At the PBEsol level, rhombohedral GeSi2N4 in R3m (at 4 gigapascals) shows a me* of 0.37 mₑ. According to PBE, cubic CsTlCl3 (cesium thallium trichloride) in Fm-3m has a me* of 0.30 mₑ. At the r2SCAN+rVV10 level, SbSI in Pnma (+3% shear strain between [010] and [100]) (remark: doubtful: differences from other cells or methods may come from unequal k-meshes, smearings or other settings) shows a me* of 0.33 mₑ. According to r²SCAN, InAlO3 in R32 has a me* of 0.29 mₑ. At the r²SCAN level, half-Heusler ScPdSb shows a me* of 0.81 mₑ. At the PBEsol level, orthorhombic Zr2PdPtGeSi in Pmm2 shows a me* of 0.81 mₑ. At the PBE+D3+SOC level, trigonal CdZnTe2 in P3m1 (at 6 gigapascals) shows a me* of 0.11 mₑ. At the PBEsol level, monoclinic LaScSi2O7 in C2 shows a me* of 2.06 mₑ. At the PBEsol level, KAs4O6I in P6/mmm (+1% biaxial strain in the (0001) plane) shows a me* of 0.36 mₑ. According to PBE, monoclinic Sn2GeSi3N8 in Pm (uniaxially strained by -3.6% along [001]) has a me* of 0.32 mₑ. At the r²SCAN level, trigonal ScCu2GaO4 in P-3m1 shows a me* of 0.49 mₑ. At the PBE level, monoclinic Mg2SnGeN4 in Pc (+1% biaxial strain parallel to (001)) shows a me* of 0.20 mₑ.